First-principles data

Q: What does r²SCAN give for Ba2Sn3 (space group Cmce)?
A: The abs. cross section per particle volume (small sphere in water, 400–700 nm) is 15 μm²/μm³ and the abs. cross section per particle volume (small sphere in water, 700–1350 nm) is 4.1 μm²/μm³.

Q: What does r²SCAN give for Ag2 Al1 Zn1 (space group P4/mmm, No. 123)?
A: The abs. cross section per particle volume (small sphere in water, 400–700 nm) is 12 μm²/μm³ and the abs. cross section per particle volume (small sphere in water, 700–1350 nm) is 4.9 μm²/μm³.